Calculated properties

We ran PBEsol on orthorhombic K3RbCd2Cl4Br4 (space group Amm2) (remark: doubtful: the cell and its end members may not have kept one structure) and found that its E<sub>mix</sub> (ref. Rb<sub>2</sub>CdCl<sub>2</sub>Br<sub>2</sub> and K<sub>2</sub>CdCl<sub>2</sub>Br<sub>2</sub>, both I4/mmm) is 0.655 meV/atom.